Calculated properties

| Crystal | Space group | Theory | Cell volume per atom [Å³/atom] |
|---|---|---|---|
| W₃Pt | P6₃/mmc, no. 194 | r2SCAN | 15.7 |
| BaFeBe₂H₈ | R-3m, no. 166 | r2SCAN | 12.6 |